First-principles data

GGA-PBEsol predicts that a (001)-oriented surface of ZrGeO4 (zirconium germanate) [I4_1/a] (5.3 Å slab) has an ionization potential of 7.4 eV.

PET-OMat-S+D3(BJ) (machine-learned potential) gives Cl_Se (site 2 of 2) in In4TeSe2S [P3m1] (1-in-8 replacement) a substitution energy of -0.2 eV.